Simulation summary

* Ta2MoVS8 [Pmm2]: r2SCAN+D3(BJ) lattice parameter along the a axis 3.263 Å, lattice parameter b 12.19 Å, lattice constant c 5.645 Å